DFT results

| crystal | symmetry | system | theory | remark | result | measured |
|---|---|---|---|---|---|---|
| B3 aluminium arsenide | - | -1.5% (001) biaxial strain | DD-RSH-CAM | - | calculated direct band gap 2.946 eV | unstrained AlAs (F-43m): smallest direct gap 3.02 eV (300 K) |
| WV<sub>3</sub>S<sub>8</sub> | No. 187 | - | HSE06+D3(BJ) | - | lowest zone-center optical phonon frequency (negative if imaginary) 25.53 cm⁻¹ | - |
| Cs2AuAlH6 | Cm | - | r2SCAN meta-GGA | without LO-TO splitting | highest optical phonon frequency at Γ 2085 cm⁻¹ | - |
| MgBiSbF<sub>12</sub> | No. 1 | +3% (001) biaxial strain | HSE12 | - | calculated bandgap 5.61 eV | - |
| diindium selenide | No. 164 | - | TM | - | DOS within ~0.2 eV of E<sub>F</sub> 0.326 states/eV per atom; mean Fermi velocity ⟨v<sub>F</sub>⟩ 9.549 10⁵ m/s | - |
| CrW2 | C2/m | - | PET-OMat-S (machine-learned potential) | without LO-TO splitting | highest optical phonon frequency at Γ 266 cm⁻¹ | - |
| B4 zinc(II) oxide | - | -1.2% (10-10) biaxial strain | DD-r2SCANH | - | calculated bandgap 3.34 eV | unstrained ZnO (hexagonal, P63mc): band gap 3.35 eV |
| KRbH<sub>2</sub>F<sub>4</sub> | No. 97 | - | DD-r2SCANH+SOC | - | calculated bandgap 13.02 eV | - |